Task: estimate the HSE result for the point defect Pt_Pd in Mg2YPd (space group Cmcm, no. 63) (1 out of 6).
Answer: substitution energy E_sub -0.73 eV

Q: What does MACE-MPA-0+D3(BJ) (machine-learned potential) give for La substituting for Hf (site 1 of 2) in HfSnS4 (space group P3m1) (1 in 6)?
A: The substitution energy E_sub is 0.30 eV.

Task: estimate the GGA-PBEsol result for the point defect Ir_V in D022 VPt3 (space group I4/mmm, no. 139) (1 out of 8).
Answer: substitution energy E_sub 1.83 eV

Q: What does r²SCAN give for the point defect Be_Mg in MgHg2Te3 (space group Imm2, no. 44) (1 out of 5)?
A: The substitution energy E_sub is 1.35 eV.

Task: estimate the GGA-PBEsol result for the point defect Sc_Hf in Hf2PdCu (space group P4/mmm, no. 123) (1 out of 16).
Answer: substitution energy E_sub -0.37 eV

Task: estimate the r²SCAN+SOC result for Ge substituting for Ga in Hf2GaC (space group R3m) (1 in 7) (remark: doubtful: it includes the strain energy of another functional's geometry).
Answer: substitution energy E_sub -0.26 eV

Q: What does PET-OMat-S (machine-learned potential) give for the point defect Te_Se in Zr5Pb3Se (space group P6_3/mcm, no. 193) (1 out of 4)?
A: The substitution energy E_sub is 1.60 eV.

Q: What does TPSS give for the point defect Nb_Zr in ZrPdSi (space group Pnma, no. 62) (1 out of 8) (remark: doubtful: it includes the strain energy of another functional's geometry)?
A: The substitution energy E_sub is 1.01 eV.

Task: estimate the HSE result for the point defect Zn_Sn in 1T-tin diselenide (space group P-3m1, no. 164) (1 out of 9) (remark: doubtful: it includes the strain energy of another functional's geometry).
Answer: substitution energy E_sub 2.11 eV

Task: estimate the r²SCAN+SOC result for Pb substituting for In (site 2 of 3) in InGaN2 (space group Pm) (1 in 6) (remark: doubtful: it includes the strain energy of another functional's geometry).
Answer: substitution energy E_sub 2.52 eV

Task: estimate the r²SCAN-L result for the point defect Cd_Ta (6-fold site) in Ta3B2 (space group P4/mbm, no. 127) (1 out of 24) (remark: doubtful: it includes the strain energy of another functional's geometry).
Answer: substitution energy E_sub 4.70 eV

Task: estimate the r²SCAN+D3(BJ) result for Mg substituting for Si in BaSi2 (space group P4332) (1 in 16) (remark: doubtful: it includes the strain energy of another functional's geometry).
Answer: substitution energy E_sub 0.60 eV